The V_As-V_Ga associate in zinc-blende GaAs (F4̄3m) (charge -1, spin 1/2, about Cs symmetry, nucleus: As with 4 Ga at 2.44 to 2.49 Å, 2.47 Å from the atom with the most spin, mean of 2 alike) was studied in r2SCAN on HSE06 geometries (remark: this charge is never the stable one; the sign means little, as η is near 1), where its ⁷⁵As nuclear quadrupole coupling constant equals 32.5 MHz.

Within r2SCAN on HSE06 geometries, As on Si's site next to As on Si's site in α-quartz SiO2 (P3221) (charge +1, spin 1/2, about C1 symmetry, nucleus: As with 4 O at 1.71 to 2.00 Å, part of the defect and with the most spin) (remark: this charge is never the stable one) is found to have a ⁷⁵As nuclear quadrupole coupling constant of -98.7 MHz and a net unpaired spin inside the atomic Voronoi polyhedron of 0.370 electrons.